Calculated properties

At the r2SCAN, of the electrons alone level, Ba2AlF7 (P42/m) shows a refractive index of 1.447 and a birefringence of 0.031.